Computed values

Ge–O bond cleavage in Ge(OH)3-OGe(OH)3 (a cluster model of GeO2) by HF in aqueous solution, etchant 1 mol dm⁻³, 1 additional explicit solvent water, associative mechanism by ωB97M-V/C-PCM//B3LYP-D4 (remark: this method missed its lab check) => ΔG of the reactant complex vs. separated reactants (25 °C) 29.3 kJ mol⁻¹, Gibbs free energy difference ΔG at 25 °C of transition state 1 (Ge-F formation accompanied by H transfer) with respect to the sum of the isolated reactants 38.1 kJ mol⁻¹, Gibbs free energy of the first intermediate (adduct) relative to the separated reactants at 25 °C 26.9 kJ mol⁻¹, Gibbs energy ΔG of the 2nd intermediate (addition complex) relative to the infinitely separated reactants at 25 °C 6.7 kJ mol⁻¹, ΔG(separated reactants → TS3) at 25 °C with 2 H transfers in TS3 36.3 kJ mol⁻¹, ΔG(INT3, adduct) vs. separated reactants at 25 °C 5.6 kJ mol⁻¹
dimerized Si0.5Ge0.5(100) (2×1) with one Cl at each end of every dimer, after O adsorption at an areal density of 6.5 atoms per nm², reaction H2O(g) → O(surface) + H2(g), lateral cell area of 1.23 nm² by RPBE//r²SCAN+rVV10 (remark: r2SCAN+rVV10 missed its lab check on metals; a rebuilt layer, which a real surface needn't reach; one random arrangement of the alloy) => average reaction energy from zero to this coverage -1.21 eV
amorphous Ga-Zn oxide (Ga:Zn = 1:1), O atom (bonded to 2 Ga and 2 Zn; to 2 Ga and 1 Zn without the defect; 2.59 Å from the defect) at interstitial H (charge -1; as H on metal; nearest metals Ga at 1.6 Å, Zn at 2.2 Å, Ga at 2.5 Å, Zn at 2.9 Å and Zn at 3.0 Å) by HSE06 on r²SCAN geometries (remark: such values missed their lab check; a learned potential made the glass; usually not the lowest form at this charge) => C_Q(¹⁷O) 3.48 MHz
H-covered diamond(110), reaction CH3(g) + H* → CH4(g) (abstraction by a radical) at a surface C atom, 1.07 nm² cell by RPBE//r²SCAN+rVV10 (remark: not checked against measurements) => ΔE_ads before reaction (negative if bound) 0.07 eV, E_rxn (separated products vs. separated reactants) -0.65 eV, E(adsorbed products) − E(separated reactants), before desorption -0.58 eV, ΔE_des of the gaseous product -0.07 eV